1. single Ti adatom on uncoated ZrN(100): r2SCAN+rVV10 (remark: the program warned about an electronic state) adatom–N bond length (shortest) at the lowest-barrier diffusion transition state 2.03 Å, saddle-point height over the outermost atom of the clean surface, lowest-energy hopping path 1.69 Å, q_Bader at the saddle point of the easiest hop 0.52 e, absolute value of the Hirshfeld-projected spin moment on the adatom, easiest-hop TS 0.81 Bohr magnetons